[LDA] spinel CdGa2O4 (Fd-3m), substitutional zinc impurity at the gallium site, 1 in 8 (remark: doubtful: it includes the strain energy of another functional's geometry): energy of substitution = 2.8 eV
[PET-OMat-S (machine-learned potential)] ZrTiN2 (R-3m), substitutional hafnium impurity at the titanium site, 1 in 7: energy of substitution = -0.3 eV
[LAK] SrAlSi (P-6m2), substitutional cadmium impurity at the aluminum site, 1 in 8 (remark: doubtful: it includes the strain energy of another functional's geometry): energy of substitution = 0.3 eV
[PBEsol] TaNbN (P31m), O substituting for N (site 1 of 2), 1 in 9: energy of substitution = -0.3 eV
[LDA] Ga4Al2N5P (P3m1), substitutional tin impurity at the aluminum site (next to 4 N), 1 in 8: energy of substitution = 4.6 eV
[LDA] GeSi15 (Amm2), substitutional boron impurity at the silicon site (site 10 of 11), 1 in 30 (remark: doubtful: it includes the strain energy of another functional's geometry): energy of substitution = 0.8 eV
[PET-OMAD-S (machine-learned potential)] TiTaSi4 (F222), substitutional indium impurity at the silicon site (10-fold site), 1 in 24: energy of substitution = 1.8 eV
[MACE-MPA-0 (machine-learned potential)] Ge2SiC (P-4m2), Al substituting for Si, 1 in 8 (remark: doubtful: it relaxed to a cell whose proportions differ from the given one's by over 8%): energy of substitution = -0.1 eV
[BLYP] simple cubic Ge, substitutional silicon, 1 in 32 (remark: doubtful: it includes the strain energy of another functional's geometry): energy of substitution = 0.7 eV
[PBEsol] hcp Co (P63/mmc), Pd substituting for Co, 1 in 36: energy of substitution = 0.4 eV
[rev-vdW-DF2] H2CdO2 (P-3m1), substitutional indium impurity at the cadmium site, under +1% of biaxial strain in the (0001) plane (on the ordered crystal's own axes), 1 in 6: energy of substitution = 0.0 eV
[rev-vdW-DF2] SnSTe (P3m1), substitutional antimony impurity at the tellurium site (site 2 of 2), 1 in 8: energy of substitution = -0.2 eV